{"compound": "AlHfZr6", "space_group": "P-6m2", "system": "in the unit cell of Ti6HfAl", "method": "HSE", "DOS within ~0.2 eV of EF [states/eV per atom]": 0.476}
{"compound": "Ag4ZrMg3", "space_group": "P4/mmm", "method": "HSE", "DOS within ~0.2 eV of EF [states/eV per atom]": 0.410, "polycrystalline shear modulus in the Voigt-Reuss-Hill approximation [GPa]": 28.68, "Young's modulus (Voigt–Reuss–Hill average) [GPa]": 76.15, "elastic stiffness c11 [GPa]": 131.0, "elastic stiffness c12 [GPa]": 22.60, "elastic stiffness c13 [GPa]": 66.40}
{"compound": "B11 AgTi", "system": "uniaxial strain ε = +0.8% along [110]", "method": "SCAN", "DOS within ~0.2 eV of EF [states/eV per atom]": 0.383, "mean Fermi velocity ⟨vF⟩ [10⁵ m/s]": 4.624, "E_strain [meV/atom]": 0.317, "axial stress under uniaxial loading (tensile positive) [GPa]": 0.711}
{"compound": "MoAs", "space_group": "P-6m2", "system": "in the unit cell of MoP", "method": "GGA-PBEsol", "DOS within ~0.2 eV of EF [states/eV per atom]": 0.386, "mean Fermi velocity ⟨vF⟩ [10⁵ m/s]": 6.199}
{"compound": "AuZr", "space_group": "Cmcm", "system": "in the unit cell of ZrRh", "method": "vdW-DF2", "DOS within ~0.2 eV of EF [states/eV per atom]": 1.085, "mean Fermi velocity ⟨vF⟩ [10⁵ m/s]": 2.572}
{"compound": "AgGeNO", "space_group": "Pmmn", "method": "mTASK", "DOS within ~0.2 eV of EF [states/eV per atom]": 0.127}
{"compound": "WTaN2", "space_group": "Pmn2_1", "method": "WC", "DOS within ~0.2 eV of EF [states/eV per atom]": 0.505}
{"compound": "Nb2N", "space_group": "P6_3/mmc", "system": "in the unit cell of Mo2N", "method": "r²SCAN", "DOS within ~0.2 eV of EF [states/eV per atom]": 0.440, "Drude plasma energy ħω_p averaged over directions [eV]": 4.748, "intraband plasma frequency ωp (E ∥ ab) [eV]": 5.340, "c-axis Drude plasma frequency [eV]": 3.255, "directionally averaged resistivity–mean free path product [10⁻¹⁶ Ω m²]": 11.44, "ρλ perpendicular to the c-axis [10⁻¹⁶ Ω m²]": 8.940}
{"compound": "Ga4Ba", "space_group": "I4/mmm", "method": "GGA-PBEsol", "DOS within ~0.2 eV of EF [states/eV per atom]": 0.269, "Drude plasma energy ħω_p averaged over directions [eV]": 4.823, "intraband plasma frequency ωp (E ∥ ab) [eV]": 5.249, "c-axis Drude plasma frequency [eV]": 3.832, "directionally averaged resistivity–mean free path product [10⁻¹⁶ Ω m²]": 18.15, "ρλ perpendicular to the c-axis [10⁻¹⁶ Ω m²]": 15.53}
{"compound": "PtSrGe3", "space_group": "I4mm", "system": "uniaxial strain ε = +3.6% along [001]", "method": "BEEF-vdW", "DOS within ~0.2 eV of EF [states/eV per atom]": 0.357, "E_strain [meV/atom]": 5.723, "axial stress under uniaxial loading (tensile positive) [GPa]": 2.290}
{"compound": "WMnCrAl", "space_group": "F-43m", "method": "AM05+SOC", "DOS within ~0.2 eV of EF [states/eV per atom]": 0.833, "largest local spin magnetic moment μ_spin [Bohr magnetons]": 1.222, "largest absolute orbital contribution to an atom's magnetic moment [Bohr magnetons]": 0.028}
{"compound": "SrAg4As2", "space_group": "R-3m", "method": "HSE", "DOS within ~0.2 eV of EF [states/eV per atom]": 0.054}
{"compound": "Al4YSr", "space_group": "I-4m2", "method": "optB88-vdW", "DOS within ~0.2 eV of EF [states/eV per atom]": 0.686}
{"compound": "B3AlN3As", "space_group": "Cm", "method": "AM05", "DOS within ~0.2 eV of EF [states/eV per atom]": 0.027}
{"compound": "BaMgIn3", "space_group": "I4mm", "method": "WC", "DOS within ~0.2 eV of EF [states/eV per atom]": 0.373}
{"compound": "MgScTiCSn", "space_group": "Pmmm", "system": "uniaxial strain ε = +2.25% along [010]", "method": "SOGGA", "DOS within ~0.2 eV of EF [states/eV per atom]": 0.590, "E_strain [meV/atom]": 4.582, "axial stress under uniaxial loading (tensile positive) [GPa]": 3.928}
{"compound": "Sn2Rh2Sr", "space_group": "I4/mmm", "method": "WC", "DOS within ~0.2 eV of EF [states/eV per atom]": 0.427}
{"compound": "Ni3Rh2", "space_group": "Immm", "system": "biaxially strained by -1.5% in the (100) plane, cell otherwise fixed", "method": "r²SCAN", "DOS within ~0.2 eV of EF [states/eV per atom]": 0.964, "spin polarisation of the electronic states near the Fermi level [%]": -62.08, "largest local spin magnetic moment μ_spin [Bohr magnetons]": 0.941, "E_strain [meV/atom]": 9.728, "half-trace of the in-plane stress tensor (compression negative) [GPa]": -8.919}
{"compound": "Al4N2PAs", "space_group": "R3m", "method": "HISS", "DOS within ~0.2 eV of EF [states/eV per atom]": 0.025}
{"compound": "ZnAu2Ba2", "space_group": "Immm", "system": "in the unit cell of Ba2Rh2Zn", "method": "r²SCAN", "DOS within ~0.2 eV of EF [states/eV per atom]": 0.499, "Drude plasma energy ħω_p averaged over directions [eV]": 3.676, "directionally averaged resistivity–mean free path product [10⁻¹⁶ Ω m²]": 21.07}
{"compound": "TaGeP", "space_group": "P4/nmm", "method": "LDA", "DOS within ~0.2 eV of EF [states/eV per atom]": 0.248}
{"compound": "AuLa2CaSr", "space_group": "P4/mmm", "system": "in the unit cell of SrCaLa2Rh", "method": "r2SCAN+SOC", "DOS within ~0.2 eV of EF [states/eV per atom]": 1.267}
{"compound": "MgZr4InC2", "space_group": "P-6m2", "method": "AM05", "DOS within ~0.2 eV of EF [states/eV per atom]": 0.602}
{"compound": "AgPdZr4", "space_group": "Cmmm", "method": "HISS+SOC", "DOS within ~0.2 eV of EF [states/eV per atom]": 0.354}
{"compound": "NiRhIrTa", "space_group": "Pmmm", "method": "LDA", "DOS within ~0.2 eV of EF [states/eV per atom]": 0.787, "mean Fermi velocity ⟨vF⟩ [10⁵ m/s]": 2.954}
{"compound": "InB3Sb2As2", "space_group": "Amm2", "system": "-4.5% (001) biaxial strain", "method": "r2SCAN+D3(BJ)-ATM", "DOS within ~0.2 eV of EF [states/eV per atom]": 0.190, "E_strain [meV/atom]": 41.83, "half-trace of the in-plane stress tensor (compression negative) [GPa]": -8.200}
{"compound": "CuPtCaSr", "space_group": "F-43m", "method": "BLYP", "DOS within ~0.2 eV of EF [states/eV per atom]": 0.542, "mean Fermi velocity ⟨vF⟩ [10⁵ m/s]": 5.851}
{"compound": "IrRh5", "space_group": "P4/mmm", "method": "HSE12s+SOC", "DOS within ~0.2 eV of EF [states/eV per atom]": 0.833}
{"compound": "Ag2Ca3Ge", "space_group": "P4/mmm", "method": "AM05", "DOS within ~0.2 eV of EF [states/eV per atom]": 0.497}
{"compound": "Ni2Se", "space_group": "Cmcm", "method": "optB86b-vdW", "DOS within ~0.2 eV of EF [states/eV per atom]": 1.118}
{"compound": "Ni2CuGa", "space_group": "I-4m2", "method": "GGA-PBEsol", "DOS within ~0.2 eV of EF [states/eV per atom]": 0.547, "mean Fermi velocity ⟨vF⟩ [10⁵ m/s]": 4.711, "polycrystalline shear modulus in the Voigt-Reuss-Hill approximation [GPa]": 63.89, "Young's modulus (Voigt–Reuss–Hill average) [GPa]": 172.3, "elastic stiffness c11 [GPa]": 236.9, "elastic stiffness c12 [GPa]": 165.2}
{"compound": "KNi2Se2", "space_group": "I4/mmm", "system": "at 12 GPa", "method": "r²SCAN", "DOS within ~0.2 eV of EF [states/eV per atom]": 0.896, "Drude plasma energy ħω_p averaged over directions [eV]": 3.655, "intraband plasma frequency ωp (E ∥ ab) [eV]": 3.982, "c-axis Drude plasma frequency [eV]": 2.892, "directionally averaged resistivity–mean free path product [10⁻¹⁶ Ω m²]": 12.40, "ρλ perpendicular to the c-axis [10⁻¹⁶ Ω m²]": 9.868}